When the reaction In(Me2amd)2* + F* + H(Me2amd)(g) → In(Me2amd)3* + HF(g) (Me2amd = N,N'-dimethylacetamidinate) at a top In atom (originally bonded to 6 F) on (01$\bar{1}$2) InF$_{3}$ surface (simulation cell with a 1.17 nm² cross-section parallel to the surface) is calculated with r2SCAN+rVV10 (remark: not checked against measurements; a state may be metastable; crowded by its periodic images), the reaction energy of the ligand's uptake is 0.45 eV.
When the ionizing electron–TeH(SH) collision in the gas phase that yields the TeH cation, a neutral SH fragment and 2 free electrons is calculated with ωB97M-V//ωB97X-D3(BJ) (remark: not checked against measurements), the thermochemical threshold energy at 0 K is 11.15 eV.
We ran r2SCAN+rVV10//rev-vdW-DF2 on the reaction Ti(N(CH3)2)(NH2)* + H* → Ti(NH2)* + HN(CH3)2* on N/Ti-terminated TiN(100) (remark: this method puts whole depositions too far uphill) and found that its reaction energy (each species adsorbed separately) is 1.23 eV.
When an O atom (bonded to 3 Ga at 1.86 to 1.91 Å) in amorphous mixed oxide of indium, gallium and zinc in the atomic proportions 2:3:1 (pristine structure from quench run 1) is calculated with r2SCAN with semicore states (remark: such values missed their lab check; a learned potential made the glass), the quadrupole coupling C_Q of ¹⁷O is 5.10 MHz.
We ran r²SCAN on a Zn atom (bonded to 4 O; 3.41 Å from the defect) at an O vacancy holding one H (charge +1; as H on metal; the missing O was bonded to 4 In; nearest metals In at 2.2 Å, In at 2.2 Å, In at 2.5 Å, In at 3.1 Å and Zn at 3.4 Å) in amorphous mixed oxide of indium, gallium and zinc in the atomic proportions 10:1:1 (remark: such values missed their lab check; a learned potential made the glass) and found that its quadrupole coupling C_Q of ⁶⁷Zn is -16.0 MHz and its field-gradient asymmetry η is 0.83.
When the dissociation of BOC(CH$_{3}$)(CHC(CH$_{3}$)(O))* into acac* and B* on Mo(321) (acac: acetylacetonate) is calculated with harmonic transition-state theory on rev-vdW-DF2 (remark: this method missed its lab check on barriers), the log10 of the forward rate constant in s⁻¹ (200 °C) is 7.0, the log10 of the forward rate constant in s⁻¹ (300 °C) is 8.1, the log10 of the forward rate constant in s⁻¹ (400 °C) is 8.8 and the log10 of the backward rate constant in s⁻¹ (300 °C, per site at unit coverages) is 6.3.
We ran PBE0-D3(BJ)/SMD//B3LYP-D4 with 12 explicit outer waters on aqueous complex formation ([Hg(H$_{2}$O)$_{6}$]^2+ + SO$_{4}$^2- = [Hg(SO$_{4}$)(H$_{2}$O)$_{5}$] + H$_{2}$O) (ligand, in any protonation state: sulfate) (remark: the same calculation in ωB97M-V/SMD missed its lab check; the method's mean absolute error on like measurements is 2.2 log units) and found that its log10 of the binding constant at 25 °C is 2.2.
When the point defect Co$_{Al}$ in Ti$_{2}$AlN (P6$_{3}$/mmc) is calculated with r²SCAN, the Bader charge of Co is -1.22 e, the magnetic moment of Co is 1.74 μB, the relaxation volume is -2.1 Å³, the shortest Co-Ti distance is 2.79 Å and the shortest Co-Al distance is 2.86 Å.